{"formula": "CdSnN2", "sg": "Pmc21", "case": "(010) surface", "xc": "DFT-r2SCAN", "ionization potential [eV]": 5.0}
{"formula": "GaN3Sr3 (0001)", "sg": "P63/m", "xc": "DFT-r2SCAN", "ionization potential [eV]": 3.5}
{"formula": "KLuZnSe3", "sg": "Cmcm", "case": "(010) surface", "xc": "DFT-r2SCAN", "ionization potential [eV]": 3.2}
{"formula": "thoreaulite (O6SnTa2)", "case": "(100) surface", "xc": "DFT-r2SCAN", "ionization potential [eV]": 5.4}
{"formula": "BaGeSe4Zn (110)", "sg": "Ama2", "xc": "r²SCAN+rVV10", "ionization potential [eV]": 6.0}
{"formula": "Sb2TeSe5", "sg": "Cmcm", "case": "(110) surface", "xc": "r²SCAN+rVV10", "ionization potential [eV]": 5.2}
{"formula": "Cu2K2Te4Zr (100)", "sg": "Fmm2", "xc": "r²SCAN+rVV10", "ionization potential [eV]": 3.7}
{"formula": "scandium metaphosphate (10-2)", "sg": "P-1", "xc": "DFT-r2SCAN", "ionization potential [eV]": 8.7}